DFT results

rhombohedral Zn₂SbMn₃O₈ (space group R3̄m, rhombohedral) was studied in GGA-PBEsol (remark: not the ground state), where its DOS within ~0.4 eV of EF equals 0.276 states/eV per atom, its spin polarisation near the Fermi level equals 74.45 %, its isotropic shear modulus μ (Hill approximation) equals 52.30 GPa, its Hill Young's modulus EH equals 140.8 GPa, its stiffness matrix element C11 equals 222.1 GPa and its stiffness matrix element C12 equals 118.6 GPa.

Within r²SCAN, RuAl2 (space group I4/mmm) (-1.5% biaxial strain in the (100) plane) is found to have a unit-cell edge length c of 8.312 Å, a ρ of 6.383 g/cc, an average nearest-neighbor distance of 2.575 Å, a shortest Ru–neighbor distance in the first coordination shell of 2.575 Å, a longest Ru bond length in the first coordination shell of 3.156 Å and a perpendicular strain ε⊥ along the (100) normal of 1.109 %. Measurements on unstrained RuAl2 (Fddd) find a density of 6.206 g/cm³ (X-ray).

Within GGA-PBEsol, rhombohedral PbSnSi₄CGe₅ (space group R3, rhombohedral) (+0.8% isotropic strain within the (0001) plane) is found to have a DOS within ~0.4 eV of EF of 0.215 states/eV per atom, a strain energy of 1.077 meV per atom and a mean in-plane stress (negative in compression) of 1.109 GPa.

Within r²SCAN, tetragonal Ni₂HfSi₂ (space group I4/mmm, tetragonal) (ε_[110] = -1%, uniaxial) is found to have a DOS within ~0.2 eV of EF of 0.501 states/eV per atom, a strain energy of 0.932 meV per atom and a uniaxial stress (+ tensile, − compressive) of -2.182 GPa.